MgCdZn2O4 (I-4), As-for-O substitution, 1 in 16
functional: r2SCAN
remark: doubtful
total spin magnetic moment of the cell: 0.333 μ_B
largest atomic spin magnetic moment: 0.112 μ_B